M′-fergusonite-structured YTaO4(−111)/Cu(001) interface | r2SCAN+rVV10 with HSE06 band edges | electron injection barrier 1.57 eV